DFT results

## a-InZnO (In:Zn = 5:1), In atom (with a share of the trapped electrons; neighbours O at 2.09, 2.22, 2.25, 2.37 and 2.40 Å; nearest metal In at 2.89 Å; 3.95 Å from the defect) at interstitial H (charge -1; as a hydroxyl; nearest metals In at 2.5 Å, In at 2.5 Å, In at 2.6 Å, In at 2.9 Å and In at 2.9 Å)
HSE06 on r²SCAN geometries results
remark: such values missed their lab check, which had only other elements; a learned potential made the glass; the structure isn't a minimum in HSE06; it may ionize in a larger cell; metals trap two of the electrons, and in HSE06 such forms are almost never as stable as charge +1; includes a lasting rearrangement of the glass
¹¹⁵In quadrupolar coupling constant C_Q: -279 MHz
quadrupole asymmetry parameter η: 0.70

## a-InGaO (In:Ga = 1:1), In atom (bonded to 5 O; 3.73 Å from the defect) at an O vacancy holding two H (charge 0; as two H on metals; the missing O was bonded to 2 In and 1 Ga; nearest metals Ga at 1.7 Å, In at 2.2 Å, In at 2.2 Å, In at 3.6 Å and Ga at 3.7 Å)
LAK on r²SCAN geometries results
remark: such values missed their lab check, which had only other elements; a learned potential made the glass; the sign means little, as η is near 1
¹¹⁵In quadrupolar coupling constant C_Q: 227 MHz

## a-InGaO (In:Ga = 1:2), In atom (neighbours O at 2.06, 2.07 and 2.10 Å; H at 1.72 Å; nearest metal Ga at 2.89 Å; 1.72 Å from the defect) at interstitial H (charge -1; as H on metal; nearest metals In at 1.7 Å, In at 2.3 Å, Ga at 3.0 Å, In at 3.1 Å and Ga at 3.1 Å)
DFT (r2SCAN) results
remark: such values missed their lab check, which had only other elements; a learned potential made the glass; usually not the lowest form at this charge
¹¹⁵In quadrupolar coupling constant C_Q: 397 MHz
quadrupole asymmetry parameter η: 0.64

## amorphous 10:1:1 indium-gallium-zinc oxide, In atom (bonded to 6 O; 3.92 Å from the defect) at interstitial H (charge -1; as H on metal; nearest metals Zn at 1.9 Å, Ga at 2.0 Å, In at 2.1 Å, In at 3.1 Å and In at 3.1 Å)
HSE06 on r²SCAN geometries results
remark: such values missed their lab check, which had only other elements; a learned potential made the glass; usually not the lowest form at this charge
¹¹⁵In quadrupolar coupling constant C_Q: -160 MHz

## a-InZnO (In:Zn = 2:1), In atom (bonded to 6 O; 3.18 Å from the defect) at an O vacancy holding two H (charge 0; as two H on metals; the missing O was bonded to 4 In; nearest metals In at 1.9 Å, In at 2.1 Å, In at 2.4 Å, In at 2.6 Å and In at 3.4 Å)
HSE06 on r²SCAN geometries results
remark: such values missed their lab check, which had only other elements; a learned potential made the glass
¹¹⁵In quadrupolar coupling constant C_Q: -148 MHz

## amorphous In2O3, In atom (bonded to 6 O; to 5 O without the defect; 2.98 Å from the defect) at interstitial H (charge -1; as a hydroxyl; nearest metals In at 2.3 Å, In at 2.6 Å, In at 2.7 Å, In at 2.9 Å and In at 3.0 Å)
HSE06 on r²SCAN geometries results
remark: such values missed their lab check, which had only other elements; a learned potential made the glass; metals trap two of the electrons, and in HSE06 such forms are almost never as stable as charge +1; includes a lasting rearrangement of the glass; the sign means little, as η is near 1
¹¹⁵In quadrupolar coupling constant C_Q: -148 MHz